[r2SCAN+rVV10] a shorted capacitor of polar (Pca21) Hf0.5Zr0.5O2 (001) between Ti-ended TiN(111) electrodes, 8 cation planes thick, ordered alloy, rock-salt TiN strained to fit the film, abrupt single-domain model, polarization counted from cubic fluorite, with 1 O added for each outermost cation at its top interface, polarized toward the top interface (remark: not checked against measurements; the reference film became distorted at an interface; includes any change in the interface's reconstruction): energy change from the stoichiometric interface (relative to O2 at 0 K, uncorrected) = -5.39 eV per O added
[PBEsol on r2SCAN+rVV10 geometries] a shorted capacitor of wurtzite Al0.67Sc0.33N (0001) between Al(111) electrodes, 8 cation planes thick, ordered alloy with zigzag chains of the rarer cation, fcc Al strained to fit the film, abrupt single-domain model, with 1/3 O added for each outermost cation at its top interface, polarized away from the top interface (remark: not checked against measurements; an electrode reconstructed; an electrode reconstructed in the reference capacitor; includes any change in the interface's reconstruction): energy change from the stoichiometric interface (relative to O2 at 0 K, uncorrected) = -4.16 eV per O added
[PBEsol with a finer k-mesh on r2SCAN+rVV10 geometries] zero-bias MIM junction of FE Hf₀.₅Zr₀.₅O₂(111) (Pca2_1) with Ru(0001) on both sides, 6 cation planes thick, ordered alloy, hcp Ru strained to fit the film, abrupt single-domain model, polarization counted from cubic fluorite, with 1/4 O added for each outermost cation at its top interface, polarized away from the top interface (remark: not checked against measurements; includes any change in the interface's reconstruction): energy change from the stoichiometric interface (relative to O2 at 0 K, uncorrected) = -2.22 eV per O added
[LDA on r2SCAN+rVV10 geometries] a shorted capacitor of polar (Pca21) Hf0.5Zr0.5O2 (001) between Mo(110) electrodes, 8 cation planes thick, ordered alloy, bcc Mo strained to fit the film, abrupt single-domain model, polarization counted from cubic fluorite, with 1/6 O added for each outermost cation at its top interface, polarized away from the top interface (remark: not checked against measurements; includes any change in the interface's reconstruction): energy change from the stoichiometric interface (relative to O2 at 0 K, uncorrected) = -4.38 eV per O added
[PBEsol with a finer k-mesh on r2SCAN+rVV10 geometries] zero-bias MIM junction of FE Hf₀.₅Zr₀.₅O₂(001) (Pca2_1) with W(110) on both sides, 8 cation planes thick, ordered alloy, bcc W strained to fit the film, abrupt single-domain model, polarization counted from cubic fluorite, with 1 O added for each outermost cation at its top interface, polarized away from the top interface (remark: not checked against measurements; includes any change in the interface's reconstruction): energy change from the stoichiometric interface (relative to O2 at 0 K, uncorrected) = -3.82 eV per O added